Ta4Nb4CoRu [Cmmm]; PET-OMat-S (machine-learned potential); Voigt–Reuss–Hill shear modulus 52.03 GPa; Hill Young's modulus E$_H$ 143.5 GPa; Γ-point frequency of the computational cell's topmost phonon branch 246.7 cm^-1; enthalpy of mixing ΔH$_{mix}$ from the I4/mmm end members Ta$_2$Nb$_2$Ru and Ta$_2$Nb$_2$Co 7.505 meV/atom; ν (Hill average) 0.379; speed of sound (longitudinal, polycrystalline) 4.677 km/s